| formula | symmetry | system | functional | remark | result |
|---|---|---|---|---|---|
| GaB3N4 | P-43m, #215 | - | PBEsol+D3 | - | volume 7.2 A^3/atom |
| lanthanum lead selenide La5Pb3Se | P63/mcm, #193 | neutral Se antisite on the Pb site (SePb), 36-atom cell, chemical potentials of the pure elements | HSE06 hybrid DFT | doubtful: it includes the strain energy of another functional's geometry | defect formation enthalpy ΔH_f -1.29 eV |
| Cu-Al compound Cu2Al3 | P-3m1, #164 | substitutional As impurity at the Cu site (AsCu), 1 out of 12 | HSEsol | - | electronic density of states near the Fermi level (within about 0.4 eV) 0.222 states/eV per atom |
| Sc3Ir2Sn | P4/mmm | (110) surface, 8.8 Å film | DFT-LDA | - | E_vac − E_F 4.08 eV |
| Rb2KTcO4 | I-4 | - | SevenNet-l3i5 (machine-learned potential) | without LO-TO splitting | maximum zone-center phonon frequency (no LO-TO splitting) 727 cm⁻¹ |
| Ba-Pt-Cu-Ga compound BaPt2CuGa4 | R-3m, #166 | (10-10) surface plane, thickness t = 4.9 Å | DFT (PBEsol) | - | E_vac − E_F 3.89 eV |
| Ca2MnSbO6 | C2/m | neutral Ca-on-Sb antisite, 40-atom cell, from the pure elements | AM05 | not the ground state; doubtful: it includes the strain energy of another functional's geometry | defect formation enthalpy ΔH_f -3.50 eV |
| Mg-Zr-Rh-In compound MgZrRhIn | F-43m, #216 | neutral Mg antisite on the Zr site (MgZr), 32-atom cell, chemical potentials of the pure elements | r²SCAN+rVV10 | doubtful: it includes the strain energy of another functional's geometry | defect formation enthalpy ΔH_f 1.62 eV |
| KPtF6 | R-3m | (11-20) surface, 3.8 Å film | DFT (PBEsol) | - | E_vac − E_F 7.95 eV |
| Ba-Pt-Pd-Ga compound Ba2PtPdGa6 | R-3m, #166 | - | DFT (PBEsol) | - | elastic modulus C33 135.6 GPa; elastic modulus C44 42.95 GPa; isotropic Poisson ratio (VRH) 0.282; polycrystalline longitudinal sound velocity 4.075 km/s; speed of sound (shear waves, polycrystal) 2.245 km/s; Debye temperature (elastic) 265.9 K |
| rock-salt SrS | Fm-3m | neutral H interstitial, 32-atom cell | HSE06 hybrid DFT | - | calculated electronic gap between occupied and empty levels 1.713 eV; total spin magnetic moment of the cell 1 μ_B; largest local spin magnetic moment μ_spin 0.254 μ_B |
| yttrium aluminum nitride Y3AlN | Pm-3m, #221 | substitutional Ge impurity at the Al site (GeAl), 1 out of 7 | WC | doubtful: it includes the strain energy of another functional's geometry | substitution energy -0.63 eV |
| strontium manganese phosphide SrMnP | P4/nmm, #129 | substitutional Cr impurity at the Mn site (CrMn), 1 out of 8 | r2SCAN meta-GGA | - | unit-cell parameter a 3.800 Å; lattice constant c 9.474 Å; average bond length at the dopant site (4 nearest neighbors) 2.320 Å; lattice volume change on a per-atom basis 1.115 % |
| melilite-type CoSr2Ge2O7 | - | neutral Co antisite on the Sr site (CoSr), 48-atom cell, chemical potentials of the pure elements | DFT (PBEsol) | - | defect formation enthalpy ΔH_f 7.21 eV |
| WIr2Co | Ama2 | - | r2SCAN meta-GGA | - | total magnetic moment per atom 0.30 μB per atom |
| copper indium aluminum oxide CuInAl4O8 | F-43m, #216 | neutral O-site vacancy (VO) (next to 3 Al and 1 Cu), 28-atom cell, chemical potentials of the pure elements | DFT (PBEsol) | - | defect formation enthalpy ΔH_f 4.99 eV |
| CuGaOS | P21/c | (110) surface, 8.9 Å film | r2SCAN meta-GGA | - | electron affinity (EA) 3.93 eV |
| gold bismuth oxide AuBiO2 | - | (001)-oriented film, thickness: approx. 12 Å, indexing: ordered cell, substitution: Y for outermost Bi | HSE06 hybrid DFT | - | electron affinity (EA) 2.27 eV |
| neptunium dioxide(311) surface | Fm-3m, #225 | thickness t = 8.0 Å | r2SCAN meta-GGA | doubtful: the cell isn't fully relaxed | E_surf 1.71 J m-2 |
| copper mercury aluminum sulfide CuHg2AlS4 | I-4, #82 | - | HSEsol | - | m_e* 0.15 m0 |
| ordered Zr0.75Ti0.25Se2 | R-3m, #166 | atomically thin sheet, 1 ML | rev-vdW-DF2 | doubtful: it includes the strain energy of another functional's geometry | ΔE_f -1.21 eV atom⁻¹ |
| Sc-Rh-Pd-Ga compound Sc3Rh2PdGa3 | P-62m, #189 | (10-10) surface plane, thickness t = 18.6 Å | r2SCAN meta-GGA | doubtful | electronic density of states near the Fermi level (within about 0.2 eV) 0.656 states/eV per atom |
| Sr2CaBN3 | P4/mmm | - | DFT (PBEsol) | - | compression modulus 76 GPa |
| Tl2Cd4Ag2S7Cl | Cm, #8 | close dopant pair | MACE-MPA-0 (machine-learned potential) | - | pair interaction energy E_int (negative values indicate attraction) -0.369 eV |